Al$_{7}$C (space group P321, #150) was studied in r²SCAN, where its density equals 2.85 g/cm3, its energy relative to the most stable decomposition products equals 74 meV/atom, its E$_{coh}$ per atom equals 4.08 eV/atom and its N(E$_{F}$) equals 0.28 per eV per atom. La$_{2}$FeRhTe$_{6}$ (space group P2$_{1}$/c, #14) was studied in r²SCAN+rVV10, where its density equals 7.13 g/cm3, its energy relative to the most stable decomposition products equals 95 meV/atom, its E$_{coh}$ per atom equals 4.46 eV/atom and its N(E$_{F}$) equals 0.16 per eV per atom. Within r²SCAN+rVV10, MgCN$_{2}$ (space group R-3m, #166) (spin polarisation off) is found to have a density of 2.50 g/cm3 and an E$_{coh}$ per atom of 5.57 eV/atom. Within r²SCAN, CaPd$_{5}$C$_{3}$ (space group P-3m1, #164) is found to have a density of 7.47 g/cm3, an energy relative to the most stable decomposition products of 233 meV/atom, an E$_{coh}$ per atom of 5.07 eV/atom and a N(E$_{F}$) of 0.64 per eV per atom. MgTiWO$_{6}$ (space group P3, #143) was studied in r²SCAN, where its density equals 6.18 g/cm3 and its E$_{coh}$ per atom equals 6.27 eV/atom. Within r²SCAN+rVV10, CuWF$_{8}$ (space group C2/c, #15) is found to have a density of 5.46 g/cm3, an energy relative to the most stable decomposition products of 106 meV/atom and an E$_{coh}$ per atom of 4.45 eV/atom. wurtz-kesterite Ag$_{2}$ZnSiS$_{4}$ was studied in r²SCAN, where its density equals 4.36 g/cm3, its energy relative to the most stable decomposition products equals -16 meV/atom and its E$_{coh}$ per atom equals 3.56 eV/atom. In the lab, it shows a density of 4.366 g/cm³ (monoclinic, calculated from X-ray cell). Ti$_{3}$Nb$_{2}$Sb (space group P-3c1, #165) was studied in r²SCAN, where its density equals 6.94 g/cm3, its energy relative to the most stable decomposition products equals -11 meV/atom, its E$_{coh}$ per atom equals 5.22 eV/atom and its N(E$_{F}$) equals 0.78 per eV per atom. Within r²SCAN+U, Lu$_{2}$NiO$_{4}$ (space group Cccm, #66) is found to have a density of 8.59 g/cm3 and an energy relative to the most stable decomposition products of 332 meV/atom. ReBr2Cl2 (space group Fdd2) was studied in r²SCAN+rVV10, where its density equals 5.64 g/cm3, its energy relative to the most stable decomposition products equals 74 meV/atom and its E$_{coh}$ per atom equals 3.29 eV/atom. AgRuS$_{3}$ (space group Pca2$_{1}$, #29) was studied in r²SCAN+rVV10, where its density equals 6.12 g/cm3, its energy relative to the most stable decomposition products equals 79 meV/atom, its E$_{coh}$ per atom equals 4.22 eV/atom and its N(E$_{F}$) equals 0.04 per eV per atom. Cu$_{3}$AsTe$_{4}$ (space group Cm, #8) was studied in r²SCAN+rVV10, where its density equals 6.56 g/cm3, its energy relative to the most stable decomposition products equals 47 meV/atom, its E$_{coh}$ per atom equals 3.19 eV/atom and its N(E$_{F}$) equals 0.23 per eV per atom.